Computed values

Ni5Al6 (Immm)
functional: r2SCAN
C11: 290 GPa
C12: 128 GPa
C13: 57.0 GPa
C22: 226 GPa
C23: 129 GPa
C33: 282 GPa

cadmium zinc selenide CdZnSe$_2$ (P3m1)
functional: r²SCAN+rVV10
C11: 82.8 GPa
C12: 46.5 GPa
C13: 40.4 GPa
C33: 110 GPa
C44: 16.2 GPa
C14: 0.3 GPa

YCuAl$_{11}$ intermetallic (C2/m)
functional: r2SCAN
C46: -2.1 GPa

uranium molybdenum carbide UMoC$_2$ (Pnma)
functional: r2SCAN
C11: 435 GPa
C12: 119 GPa
C13: 192 GPa
C22: 393 GPa
C23: 159 GPa
C33: 473 GPa

Ca$_7$Pd$_2$Au$_2$ intermetallic (Imm2)
functional: r2SCAN
C11: 57.4 GPa
C12: 35.4 GPa
C13: 34.4 GPa
C22: 57.0 GPa
C23: 25.8 GPa
C33: 59.2 GPa

lanthanum gold indium germanide La$_3$AuIn$_3$Ge$_2$ (P-62m)
functional: r2SCAN
C11: 90.3 GPa
C12: 58.7 GPa
C13: 47.6 GPa
C33: 128 GPa
C44: 47.0 GPa

Sr$_2$PdPtGa$_4$ intermetallic (Amm2)
functional: r2SCAN
C44: 18.4 GPa
C55: 23.7 GPa
C66: 50.2 GPa

Ni3Te2 (P21/m)
functional: r2SCAN
C46: -2.8 GPa